DFT results

At the PBEsol on r2SCAN+rVV10 geometries level, a CaTiO₃-based perovskite alloy with 2 Na on the Ca sublattice and 2 Ta on the Ti sublattice per 8 formula units (one quasi-random cell, stress-free, space group P1, pseudocubic axes a ≤ b ≤ c) (remark: not checked against measurements) shows an avg. Na Born effective charge (BEC, aa component) of 1.12 e, an average Z*bb(Na) of 1.12 e, an average c-axis Born charge of sodium of 1.08 e, an avg. Ca Born effective charge (BEC, aa component) of 2.40 e, an average Z*bb(Ca) of 2.41 e and an average c-axis Born charge of calcium of 2.49 e.